Relaxed structures from a DFT study of Si on Ga's site near the interface of Si3N4 on the polar faces of GaN

They can include metastable forms and reference structures, such as a clean host or a free molecule. Learned potentials proposed many of the starting structures, and made any amorphous part.

A periodic cell (Ga74H21N146Si51, net moment 1 μB), relaxed in r2SCAN:
292
Lattice="11.4786 0 0 -0.4415 11.4701 0 -0.2932 -0.2245 23.9293" pbc="T T T"
H 7.218 10.292 0.016
N 10.176 1.236 0.441
N 0.038 6.618 0.533
N 9.2 4.4 0.689
N 1.689 0.405 0.809
N 6.967 1.963 0.785
N 6.136 4.971 0.765
N 2.174 8.801 0.816
N 10.535 9.623 0.767
N 4.291 11.089 0.786
N 3.72 2.816 0.866
N 0.912 3.608 0.873
N 8.294 7.348 0.914
N 5.23 8.035 0.878
N 3.014 5.607 0.982
N 7.403 10.39 1.004
Ga 8.726 2.489 1.258
Ga 10.126 7.832 1.345
Ga 9.226 10.96 1.313
Ga 0.412 1.646 1.361
Ga 5.692 3.177 1.423
Ga 10.963 4.877 1.427
Ga 4.751 6.217 1.424
Ga 1.764 6.989 1.377
Ga 0.84 10.151 1.371
Ga 6.525 0.267 1.456
Ga 3.355 0.884 1.456
Si 2.575 4.055 1.49
Ga 7.857 5.556 1.466
Ga 6.979 8.596 1.549
Ga 3.909 9.325 1.488
N 0.351 1.719 3.323
N 8.784 2.494 3.266
N 2.556 3.965 3.259
N 10.966 4.815 3.337
N 1.69 7.067 3.341
N 10.101 7.832 3.303
N 0.812 10.104 3.342
N 9.213 10.922 3.289
N 6.527 0.187 3.4
N 3.466 0.933 3.392
N 5.643 3.251 3.367
N 7.87 5.54 3.379
N 4.802 6.297 3.374
N 3.902 9.349 3.402
N 6.989 8.597 3.451
Ga 1.674 0.426 3.992
Ga 10.078 1.22 3.988
Ga 7.009 1.982 3.972
Ga 3.901 2.707 4.017
Ga 0.783 3.483 3.985
Ga 9.202 4.253 3.988
Ga 6.102 5.02 4.028
Ga 3.017 5.79 3.971
Ga -0.063 6.59 4.019
Ga 8.345 7.328 4.019
Ga 2.117 8.848 4.02
Ga 10.525 9.634 3.974
Ga 7.45 10.412 4.007
Ga 5.221 8.071 4.058
Ga 4.341 11.14 4.056
N 10.09 1.214 5.949
N 7 1.978 5.934
N 0.817 3.498 5.929
N 9.213 4.264 5.934
N 3.015 5.778 5.922
N 10.527 9.636 5.932
N 1.684 0.442 5.955
N 3.89 2.737 5.955
N 6.111 5.023 5.96
N -0.069 6.571 5.957
N 8.338 7.334 5.956
N 5.219 8.082 5.986
N 2.127 8.86 5.963
N 7.449 10.402 5.956
N 4.337 11.149 5.994
Ga 6.556 0.197 6.603
Ga 3.44 0.954 6.621
Ga 0.376 1.718 6.622
Ga 8.759 2.481 6.59
Ga 5.667 3.234 6.593
Ga 2.571 4.009 6.61
Ga 10.979 4.776 6.588
Ga 7.883 5.544 6.569
Ga 4.777 6.287 6.598
Ga 1.708 7.07 6.59
Ga 10.099 7.868 6.602
Ga 6.999 8.614 6.58
Ga 3.889 9.36 6.614
Ga 0.805 10.137 6.625
Ga 9.212 10.9 6.61
N 8.756 2.489 8.54
N 5.66 3.23 8.542
N 10.993 4.781 8.539
N 7.876 5.558 8.504
N 4.782 6.281 8.543
N 1.718 7.079 8.53
N 6.993 8.619 8.522
N 6.544 0.187 8.563
N 3.443 0.962 8.574
N 0.388 1.722 8.594
N 2.575 4.011 8.56
N 10.107 7.896 8.55
N 3.889 9.35 8.551
N 0.817 10.142 8.594
N 9.213 10.902 8.57
Ga 9.204 4.293 9.129
Ga -0.055 6.593 9.138
Ga 8.333 7.348 9.124
Ga 5.231 8.075 9.142
Ga 10.085 1.22 9.198
Ga 6.99 1.972 9.19
Ga 3.895 2.743 9.223
Ga 0.83 3.505 9.247
Ga 6.125 5.011 9.158
Ga 3.011 5.793 9.204
Ga 2.132 8.851 9.224
Ga 7.442 10.39 9.19
Ga 4.316 11.135 9.178
Ga 1.705 0.437 9.288
Ga 10.544 9.672 9.285
N 8.345 7.373 11.039
N 10.065 1.239 11.14
N 9.199 4.337 11.054
N 6.141 4.982 11.11
N 3.006 5.797 11.149
N -0.057 6.63 11.059
N 5.246 8.042 11.079
N 4.276 11.09 11.116
N 6.993 1.957 11.16
N 3.896 2.754 11.178
N 0.829 3.523 11.245
N 2.146 8.827 11.183
N 7.431 10.39 11.159
N 1.722 0.427 11.276
N 10.557 9.738 11.32
Ga 6.478 0.15 11.716
Ga 8.774 2.561 11.7
Ga 10.961 4.864 11.654
Ga 7.871 5.62 11.716
Ga 4.798 6.248 11.708
Ga 10.093 7.895 11.732
Ga 6.999 8.584 11.705
Ga 5.67 3.216 11.777
Ga 1.676 7.046 11.82
Ga 3.932 9.278 11.751
Ga 3.495 0.962 11.868
Ga 0.351 1.708 11.86
Ga 2.603 4.048 11.929
Ga 9.13 10.995 11.868
Ga 0.929 10.1 12.011
H 0.209 1.53 13.4
N 6.103 -0.018 13.549
H 3.807 1.133 13.457
N 8.944 2.949 13.555
N 10.794 5.199 13.59
N 8.082 5.775 13.636
N 5.013 6.099 13.606
N 9.999 7.818 13.632
N 6.984 8.28 13.597
N 1.405 7.123 13.746
N 4.061 8.675 13.749
N 2.953 4.27 13.806
N 9.023 -0.005 13.943
N 5.579 3.133 13.867
H -0.012 4.535 14.004
N 1.574 9.812 13.966
H 6.551 3.378 14.091
Si 9.15 4.571 14.083
Si 8.402 7.418 14.15
H 4.267 9.615 14.125
Si 5.498 7.607 14.198
Si -0.216 6.835 14.266
Si 4.56 4.645 14.357
H 0.447 2.663 14.453
Si 2.387 8.333 14.486
H 9.323 10.966 14.486
Si 5.582 1.319 14.562
Si 6.958 11.172 14.622
Si 8.829 1.712 14.714
N 0.553 3.396 15.162
N 7.245 1.37 15.278
Si 2.178 3.901 15.273
Si 0.9 10.597 15.255
N 1.524 0.805 15.51
N 10.674 10.643 15.68
N 9.203 4.329 15.753
N 4.652 0.449 15.908
N 10.092 1.835 15.915
N 3.369 2.734 15.858
N 5.696 7.645 15.911
N 8.472 7.858 15.86
N 6.591 10.171 15.934
N -0.383 6.788 16.019
N 4.715 4.827 16.091
Si 10.612 3.459 16.176
N 2.807 8.04 16.179
Si -0.103 0.806 16.277
Si 3.023 1.171 16.286
H 9.047 5.123 16.359
N 1.96 5.25 16.407
Si 7.041 8.585 16.445
Si 9.809 7.586 16.898
Si 4.379 7.925 16.906
N 1.294 10.031 16.902
Si 5.271 10.861 16.919
Si 4.545 3.336 16.983
H 6.418 2.044 17.059
Si 3.457 5.389 17.207
Si 0.506 5.752 17.154
Si -0.359 10.2 17.3
N 4.253 9.574 17.541
N 11.074 4.211 17.617
Si 2.516 9.168 17.604
N 5.702 2.354 17.723
H 6.811 6.045 17.845
N 2.604 1.346 17.939
N 10.308 8.917 17.943
N -0.142 0.319 18.004
N 9.4 6.438 18.093
N 4.073 6.694 18.108
N 6.856 0.115 18.178
N 3.51 3.998 18.208
N 7.09 8.764 18.16
H 2.051 0.607 18.347
H 8.757 2.141 18.619
N 0.61 6.746 18.593
Si 7.93 5.994 18.799
Si 2.677 2.73 18.94
Si 7.376 10.357 18.883
N 9.64 2.207 19.121
Si 10.065 3.888 19.051
Si 5.927 1.272 19.154
N 8.358 4.428 19.34
N 2.113 8.853 19.342
Si 10.362 0.687 19.413
Si 10.57 6.514 19.374
N 8.982 10.672 19.507
Si 10.115 9.298 19.645
Si 6.505 8.127 19.727
Si 4.282 6.281 19.829
Si 1.611 7.272 19.941
N 4.984 -0.047 19.973
N 1.292 3.032 19.955
N 10.929 4.979 20.083
N 3.792 2.314 20.157
N 5.434 4.906 20.185
N 2.571 5.863 20.276
N 7.503 6.862 20.255
N 9.907 7.773 20.323
N 4.898 7.926 20.284
N 6.642 9.759 20.324
N 6.397 2.477 20.373
Si 7.121 4.036 20.439
N 2.147 0.325 20.521
Si 1.129 4.658 20.605
N -0.024 9.894 20.599
Si 1.721 10.07 20.586
Si 3.777 0.75 20.822
Si 4.897 3.372 20.763
Si 4.789 9.748 20.81
Si 1.127 1.606 21.042
N 10.99 0.948 21.127
H -0.384 10.705 21.117
Si 8.699 7.379 21.472
H 0.175 8.243 21.524
N 0.715 7.377 21.565
N 3.144 9.892 21.681
Si 7.269 10.106 21.921
N 8.375 0.296 22.154
N 7.384 4.289 22.18
N 0.798 4.845 22.322
N 8.211 8.754 22.321
N 4.523 3.643 22.43
N 9.554 6.032 22.364
N 5.535 10.161 22.412
H 7.577 0.835 22.512
N 4.068 0.955 22.512
Si 9.83 1.256 22.507
N 1.677 2.31 22.528
N 10.172 3.045 22.562
H 5.524 6.115 22.572
Si -0.157 6.246 22.64
Si 8.991 4.401 22.844
Si 5.81 4.715 22.944
Si 3.405 2.433 23.044
Si 4.052 10.833 22.967
Si 0.417 3.372 23.052
H 1.934 8.581 23.722
H 10.162 9.383 23.675
H 7.948 7.274 23.832
H 4.982 7.869 23.788

A periodic cell (Ga74H21N146Si51, charge +1), relaxed in r2SCAN:
292
Lattice="11.4786 0 0 -0.4415 11.4701 0 -0.2932 -0.2245 23.9293" pbc="T T T"
H 7.217 10.298 0.02
N 10.169 1.244 0.457
N 0.032 6.618 0.546
N 9.2 4.401 0.698
N 1.684 0.409 0.817
N 6.967 1.967 0.796
N 6.134 4.977 0.768
N 2.171 8.804 0.818
N 10.532 9.627 0.77
N 4.29 11.094 0.79
N 3.722 2.819 0.871
N 0.91 3.61 0.88
N 8.293 7.349 0.918
N 5.229 8.04 0.881
N 3.011 5.611 0.99
N 7.402 10.395 1.008
Ga 8.725 2.496 1.257
Ga 10.122 7.837 1.344
Ga 9.223 10.962 1.313
Ga 0.411 1.653 1.363
Ga 5.69 3.185 1.42
Ga 10.964 4.878 1.427
Ga 4.749 6.222 1.422
Ga 1.762 6.993 1.378
Ga 0.839 10.154 1.37
Ga 6.522 0.268 1.454
Ga 3.354 0.888 1.453
Si 2.575 4.057 1.493
Ga 7.853 5.558 1.466
Ga 6.978 8.6 1.547
Ga 3.907 9.329 1.487
N 0.349 1.723 3.325
N 8.786 2.495 3.265
N 2.555 3.968 3.263
N 10.965 4.818 3.337
N 1.688 7.07 3.342
N 10.099 7.835 3.303
N 0.81 10.106 3.342
N 9.212 10.925 3.289
N 6.525 0.189 3.399
N 3.464 0.936 3.391
N 5.642 3.254 3.366
N 7.869 5.541 3.38
N 4.801 6.301 3.373
N 3.901 9.352 3.402
N 6.989 8.599 3.45
Ga 1.673 0.429 3.989
Ga 10.078 1.222 3.989
Ga 7.006 1.985 3.966
Ga 3.901 2.709 4.016
Ga 0.783 3.487 3.984
Ga 9.201 4.256 3.986
Ga 6.099 5.023 4.026
Ga 3.016 5.793 3.969
Ga -0.064 6.594 4.019
Ga 8.343 7.33 4.018
Ga 2.116 8.851 4.019
Ga 10.524 9.636 3.972
Ga 7.447 10.414 4.004
Ga 5.22 8.074 4.056
Ga 4.339 11.143 4.054
N 10.086 1.216 5.946
N 6.998 1.981 5.927
N 0.813 3.502 5.925
N 9.211 4.266 5.929
N 3.012 5.781 5.919
N 10.523 9.639 5.927
N 1.681 0.445 5.951
N 3.887 2.74 5.952
N 6.109 5.025 5.956
N -0.072 6.574 5.955
N 8.336 7.337 5.952
N 5.217 8.084 5.983
N 2.124 8.862 5.96
N 7.447 10.405 5.951
N 4.335 11.152 5.99
Ga 6.553 0.199 6.6
Ga 3.438 0.956 6.619
Ga 0.374 1.721 6.619
Ga 8.756 2.484 6.588
Ga 5.665 3.236 6.591
Ga 2.569 4.012 6.608
Ga 10.976 4.779 6.587
Ga 7.88 5.546 6.566
Ga 4.775 6.289 6.597
Ga 1.707 7.073 6.59
Ga 10.096 7.871 6.602
Ga 6.996 8.616 6.579
Ga 3.887 9.362 6.612
Ga 0.801 10.138 6.622
Ga 9.209 10.902 6.609
N 8.753 2.491 8.535
N 5.658 3.231 8.536
N 10.99 4.782 8.533
N 7.874 5.559 8.498
N 4.78 6.281 8.538
N 1.715 7.08 8.526
N 10.105 7.898 8.546
N 6.991 8.621 8.517
N 3.886 9.351 8.546
N 6.542 0.189 8.556
N 3.441 0.963 8.568
N 0.384 1.724 8.586
N 2.572 4.012 8.553
N 0.812 10.141 8.586
N 9.21 10.903 8.565
Ga 9.201 4.295 9.129
Ga -0.057 6.594 9.138
Ga 8.33 7.349 9.123
Ga 5.228 8.076 9.141
Ga 10.082 1.222 9.196
Ga 6.987 1.974 9.189
Ga 3.892 2.744 9.222
Ga 0.828 3.507 9.246
Ga 6.122 5.011 9.158
Ga 3.008 5.794 9.204
Ga 2.129 8.852 9.223
Ga 7.438 10.392 9.19
Ga 4.313 11.136 9.178
Ga 1.701 0.436 9.281
Ga 10.541 9.674 9.286
N 8.341 7.375 11.035
N 10.061 1.241 11.134
N 9.196 4.339 11.05
N 6.137 4.981 11.107
N 3.002 5.798 11.145
N -0.061 6.631 11.055
N 5.242 8.043 11.074
N 4.273 11.091 11.111
N 6.99 1.959 11.154
N 3.892 2.753 11.171
N 0.826 3.524 11.238
N 2.142 8.829 11.177
N 7.425 10.393 11.156
N 1.711 0.424 11.257
N 10.55 9.739 11.314
Ga 6.471 0.154 11.718
Ga 8.771 2.563 11.699
Ga 10.958 4.865 11.656
Ga 7.868 5.621 11.717
Ga 4.795 6.249 11.709
Ga 10.089 7.894 11.733
Ga 6.995 8.585 11.704
Ga 5.663 3.214 11.777
Ga 1.673 7.047 11.82
Ga 3.929 9.279 11.751
Ga 3.482 0.959 11.868
Ga 0.349 1.707 11.854
Ga 2.602 4.048 11.93
Ga 9.124 10.998 11.869
Ga 0.925 10.101 12.009
H 3.729 1.109 13.443
H 0.213 1.52 13.392
N 6.104 0.001 13.551
N 8.947 2.95 13.551
N 10.794 5.2 13.587
N 8.081 5.776 13.632
N 5.014 6.102 13.604
N 9.997 7.82 13.63
N 6.983 8.284 13.594
N 1.403 7.125 13.742
N 4.058 8.681 13.744
N 2.953 4.273 13.804
N 9.028 -0.008 13.933
N 5.58 3.131 13.869
H -0.013 4.536 14.007
N 1.564 9.815 13.96
H 6.553 3.382 14.084
Si 9.15 4.573 14.083
H 4.262 9.62 14.123
Si 8.4 7.42 14.15
Si 5.495 7.611 14.197
Si -0.217 6.838 14.267
Si 4.559 4.649 14.36
H 0.45 2.665 14.458
Si 2.383 8.337 14.483
H 9.326 10.964 14.482
Si 5.611 1.331 14.586
Si 6.963 11.17 14.62
Si 8.84 1.713 14.713
N 0.553 3.403 15.159
N 7.263 1.37 15.287
Si 2.178 3.906 15.273
Si 0.897 10.601 15.254
N 1.525 0.808 15.514
N 10.672 10.648 15.682
N 9.204 4.33 15.751
N 4.661 0.461 15.91
N 10.098 1.839 15.915
N 3.37 2.741 15.86
N 5.694 7.65 15.91
N 8.47 7.859 15.859
N 6.593 10.174 15.933
N -0.384 6.791 16.019
N 4.715 4.833 16.093
Si 10.614 3.464 16.178
N 2.807 8.045 16.175
Si -0.1 0.809 16.284
Si 3.025 1.178 16.287
H 9.038 5.121 16.359
N 1.959 5.255 16.407
Si 7.04 8.587 16.446
Si 9.807 7.587 16.899
Si 4.377 7.93 16.905
N 1.291 10.031 16.9
Si 5.274 10.865 16.921
Si 4.545 3.342 16.988
H 6.426 2.057 17.073
Si 3.455 5.394 17.209
Si 0.505 5.756 17.156
Si -0.362 10.2 17.301
N 4.251 9.58 17.54
N 11.074 4.214 17.62
Si 2.514 9.172 17.604
N 5.702 2.362 17.731
H 6.808 6.048 17.848
N 2.607 1.35 17.941
N 10.305 8.918 17.945
N -0.142 0.319 18.01
N 9.398 6.44 18.095
N 4.07 6.7 18.109
N 6.856 0.119 18.181
N 3.508 4.004 18.212
N 7.088 8.767 18.162
H 2.055 0.61 18.349
H 8.754 2.142 18.638
N 0.609 6.749 18.597
Si 7.928 5.996 18.8
Si 2.675 2.734 18.943
Si 7.375 10.36 18.886
N 9.641 2.209 19.133
Si 10.065 3.89 19.055
Si 5.927 1.275 19.158
N 8.357 4.43 19.344
N 2.111 8.858 19.345
Si 10.361 0.686 19.419
Si 10.567 6.516 19.375
N 8.981 10.673 19.514
Si 10.115 9.299 19.647
Si 6.503 8.129 19.728
Si 4.28 6.285 19.831
Si 1.609 7.276 19.944
N 4.984 -0.045 19.979
N 1.29 3.034 19.963
N 10.927 4.982 20.089
N 3.789 2.319 20.163
N 5.434 4.91 20.193
N 2.568 5.867 20.282
N 7.501 6.865 20.258
N 9.907 7.774 20.327
N 4.896 7.931 20.287
N 6.641 9.761 20.328
N 6.395 2.479 20.381
Si 7.12 4.039 20.441
N 2.145 0.327 20.527
Si 1.128 4.663 20.607
N -0.025 9.895 20.605
Si 1.72 10.073 20.589
Si 3.776 0.754 20.824
Si 4.896 3.376 20.767
Si 4.787 9.748 20.813
Si 1.127 1.609 21.048
N 10.988 0.949 21.142
H -0.388 10.701 21.128
Si 8.697 7.382 21.473
H 0.171 8.248 21.531
N 0.712 7.383 21.576
N 3.143 9.893 21.688
Si 7.269 10.105 21.923
N 8.375 0.297 22.166
N 7.383 4.292 22.187
N 0.797 4.85 22.329
N 8.211 8.755 22.331
N 4.522 3.647 22.436
N 9.552 6.035 22.374
N 5.536 10.161 22.42
H 7.574 0.835 22.518
N 4.067 0.958 22.517
Si 9.823 1.264 22.506
N 1.675 2.311 22.538
N 10.17 3.048 22.573
H 5.523 6.126 22.58
Si -0.16 6.248 22.641
Si 8.989 4.406 22.848
Si 5.807 4.723 22.942
Si 3.406 2.437 23.044
Si 4.051 10.836 22.966
Si 0.418 3.376 23.055
H 1.932 8.583 23.724
H 10.154 9.382 23.678
H 7.948 7.276 23.836
H 4.98 7.874 23.791

A periodic cell (Ga74H21N146Si51, charge +1), relaxed in HSE06:
292
Lattice="11.4786 0 0 -0.4415 11.4701 0 -0.2932 -0.2245 23.9293" pbc="T T T"
H 7.222 10.291 0.018
N 10.174 1.241 0.456
N 0.032 6.615 0.538
N 9.204 4.399 0.693
N 1.688 0.406 0.835
N 6.971 1.964 0.814
N 6.137 4.975 0.764
N 2.173 8.801 0.823
N 10.535 9.624 0.777
N 4.295 11.088 0.783
N 3.725 2.817 0.869
N 0.914 3.607 0.876
N 8.298 7.348 0.919
N 5.232 8.035 0.887
N 3.012 5.607 1.001
N 7.405 10.389 1.005
Ga 8.73 2.494 1.257
Ga 10.125 7.834 1.347
Ga 9.225 10.958 1.315
Ga 0.416 1.652 1.363
Ga 5.692 3.184 1.42
Ga 10.968 4.876 1.42
Ga 4.752 6.216 1.424
Ga 1.761 6.988 1.378
Ga 0.841 10.151 1.377
Ga 6.526 0.262 1.454
Ga 3.361 0.886 1.45
Si 2.577 4.053 1.493
Ga 7.857 5.556 1.462
Ga 3.91 9.326 1.488
Ga 6.982 8.596 1.55
N 0.351 1.721 3.325
N 8.791 2.493 3.265
N 2.557 3.962 3.261
N 10.968 4.815 3.332
N 1.689 7.066 3.343
N 10.102 7.831 3.305
N 0.813 10.102 3.348
N 9.214 10.922 3.291
N 6.529 0.184 3.4
N 3.47 0.932 3.39
N 5.645 3.252 3.366
N 7.872 5.538 3.377
N 4.804 6.297 3.375
N 3.904 9.348 3.402
N 6.992 8.595 3.452
Ga 1.677 0.427 3.986
Ga 10.081 1.219 3.989
Ga 7.009 1.981 3.961
Ga 3.904 2.705 4.014
Ga 0.784 3.484 3.982
Ga 9.205 4.254 3.983
Ga 6.103 5.02 4.026
Ga 3.019 5.789 3.965
Ga -0.061 6.589 4.019
Ga 8.346 7.325 4.018
Ga 2.119 8.846 4.02
Ga 10.526 9.632 3.974
Ga 7.45 10.41 4.006
Ga 5.223 8.07 4.056
Ga 4.342 11.139 4.054
N 1.684 0.441 5.949
N 10.089 1.212 5.946
N 7.001 1.976 5.925
N 0.816 3.499 5.923
N 9.213 4.262 5.927
N 3.015 5.777 5.917
N 10.525 9.634 5.928
N 3.89 2.735 5.95
N 6.112 5.021 5.956
N -0.07 6.569 5.955
N 8.339 7.333 5.953
N 5.22 8.08 5.984
N 2.127 8.857 5.961
N 7.449 10.4 5.953
N 4.338 11.147 5.991
Ga 6.556 0.196 6.599
Ga 3.441 0.952 6.617
Ga 0.377 1.717 6.616
Ga 8.759 2.481 6.586
Ga 5.668 3.232 6.588
Ga 2.572 4.008 6.605
Ga 10.979 4.775 6.586
Ga 7.883 5.542 6.566
Ga 4.778 6.285 6.596
Ga 1.709 7.068 6.588
Ga 10.098 7.866 6.602
Ga 6.999 8.612 6.579
Ga 3.89 9.358 6.612
Ga 0.804 10.134 6.62
Ga 9.211 10.898 6.61
N 8.755 2.487 8.533
N 5.661 3.227 8.534
N 10.992 4.778 8.532
N 7.877 5.554 8.498
N 4.782 6.277 8.537
N 1.717 7.074 8.525
N 10.107 7.893 8.546
N 6.993 8.617 8.518
N 3.889 9.346 8.546
N 6.545 0.185 8.555
N 3.444 0.958 8.566
N 0.387 1.72 8.583
N 2.575 4.008 8.551
N 0.814 10.136 8.584
N 9.212 10.899 8.566
Ga 9.204 4.291 9.128
Ga -0.055 6.59 9.137
Ga 8.332 7.344 9.123
Ga 5.231 8.071 9.141
Ga 10.084 1.218 9.192
Ga 6.989 1.97 9.187
Ga 3.895 2.739 9.218
Ga 0.831 3.504 9.242
Ga 6.124 5.007 9.157
Ga 3.011 5.79 9.203
Ga 2.131 8.847 9.22
Ga 7.44 10.388 9.19
Ga 4.317 11.131 9.177
Ga 1.704 0.432 9.276
Ga 10.543 9.669 9.284
N 9.2 4.333 11.05
N 8.342 7.369 11.035
N 10.063 1.237 11.13
N 6.14 4.975 11.106
N 3.005 5.795 11.145
N -0.06 6.627 11.055
N 5.245 8.036 11.075
N 4.279 11.083 11.111
N 6.992 1.956 11.152
N 3.895 2.749 11.169
N 0.829 3.522 11.233
N 2.144 8.824 11.175
N 7.427 10.387 11.158
N 1.714 0.418 11.251
N 10.552 9.734 11.313
Ga 6.474 0.152 11.719
Ga 8.774 2.558 11.698
Ga 10.961 4.86 11.654
Ga 7.871 5.615 11.716
Ga 4.798 6.242 11.71
Ga 10.089 7.888 11.733
Ga 6.997 8.578 11.706
Ga 3.93 9.271 11.747
Ga 0.353 1.704 11.844
Ga 5.665 3.208 11.776
Ga 1.674 7.045 11.819
Ga 3.486 0.952 11.86
Ga 2.606 4.045 11.927
Ga 9.127 10.995 11.863
Ga 0.927 10.097 12.005
H 3.723 1.1 13.441
H 0.22 1.515 13.389
N 8.949 2.947 13.549
N 6.111 0.014 13.555
N 10.8 5.193 13.587
N 8.087 5.767 13.63
N 5.019 6.088 13.605
N 9.994 7.809 13.63
N 6.982 8.27 13.596
N 1.398 7.128 13.741
N 4.057 8.67 13.742
N 2.952 4.272 13.805
N 9.03 -0.003 13.939
N 5.578 3.123 13.875
H -0.012 4.531 14.01
N 1.566 9.813 13.96
H 6.548 3.378 14.089
Si 9.158 4.568 14.078
H 4.266 9.604 14.123
Si 8.399 7.408 14.151
Si 5.495 7.599 14.196
Si -0.22 6.831 14.265
Si 4.555 4.639 14.364
H 0.462 2.658 14.472
Si 2.382 8.336 14.482
H 9.327 10.973 14.488
Si 5.621 1.338 14.593
Si 6.966 11.179 14.625
Si 8.848 1.715 14.716
N 0.561 3.4 15.166
N 7.27 1.373 15.294
Si 2.183 3.911 15.279
Si 0.904 10.6 15.256
N 1.533 0.806 15.519
N 9.211 4.324 15.745
N 10.681 10.653 15.68
N 4.668 0.471 15.91
N 10.11 1.84 15.912
N 3.373 2.745 15.86
N 5.695 7.648 15.908
N 8.469 7.853 15.859
N 6.594 10.175 15.932
N -0.388 6.785 16.016
N 4.708 4.831 16.096
Si 10.62 3.464 16.176
N 2.809 8.045 16.175
Si -0.089 0.809 16.284
Si 3.032 1.182 16.288
H 9.045 5.112 16.354
N 1.956 5.254 16.414
Si 7.039 8.587 16.439
Si 9.808 7.583 16.897
Si 4.381 7.932 16.903
N 1.293 10.03 16.898
Si 5.277 10.868 16.918
Si 4.54 3.342 16.992
H 6.415 2.046 17.072
Si 3.452 5.395 17.211
Si 0.497 5.754 17.156
Si -0.358 10.201 17.298
N 4.251 9.582 17.53
N 11.07 4.219 17.619
Si 2.517 9.169 17.598
N 5.694 2.356 17.73
N 2.61 1.357 17.94
H 6.809 6.055 17.854
N 10.306 8.916 17.938
N -0.138 0.318 18.007
N 9.403 6.437 18.095
N 4.07 6.703 18.108
N 6.848 0.12 18.18
N 3.513 4.007 18.218
N 7.087 8.77 18.157
H 2.06 0.617 18.347
N 0.608 6.75 18.593
H 8.757 2.15 18.657
Si 7.934 5.999 18.803
Si 2.683 2.734 18.947
Si 7.373 10.363 18.878
N 9.654 2.215 19.13
Si 10.069 3.897 19.053
Si 5.917 1.279 19.157
N 8.362 4.435 19.348
N 2.117 8.855 19.338
Si 10.368 0.689 19.416
Si 10.571 6.52 19.376
N 8.982 10.677 19.503
Si 10.115 9.303 19.635
Si 6.505 8.131 19.721
Si 4.281 6.289 19.826
Si 1.609 7.275 19.935
N 4.988 -0.045 19.979
N 1.3 3.04 19.965
N 10.934 4.986 20.087
N 3.797 2.311 20.163
N 5.434 4.914 20.203
N 2.569 5.871 20.277
N 7.503 6.867 20.256
N 9.905 7.781 20.323
N 4.9 7.935 20.28
N 6.644 9.762 20.322
N 6.396 2.488 20.372
Si 7.118 4.05 20.44
N 2.147 0.329 20.52
Si 1.134 4.669 20.605
N -0.02 9.899 20.586
Si 1.724 10.073 20.575
Si 3.777 0.745 20.827
Si 4.9 3.373 20.766
Si 4.793 9.754 20.805
Si 1.133 1.613 21.044
N 10.995 0.949 21.141
H -0.379 10.705 21.107
Si 8.696 7.385 21.467
H 0.158 8.236 21.503
N 0.704 7.377 21.558
N 3.15 9.906 21.673
Si 7.274 10.103 21.916
N 8.387 0.291 22.167
N 7.386 4.292 22.185
N 0.799 4.849 22.326
N 8.208 8.751 22.328
N 4.527 3.64 22.435
N 9.552 6.034 22.368
N 5.541 10.163 22.41
H 7.583 0.834 22.496
N 4.065 0.956 22.518
Si 9.832 1.261 22.509
N 1.679 2.312 22.535
N 10.174 3.045 22.576
H 5.519 6.121 22.578
Si -0.164 6.243 22.63
Si 8.992 4.404 22.845
Si 5.81 4.718 22.936
Si 3.407 2.435 23.041
Si 4.058 10.836 22.959
Si 0.421 3.376 23.051
H 1.931 8.582 23.732
H 10.159 9.38 23.688
H 7.958 7.28 23.839
H 4.986 7.867 23.799
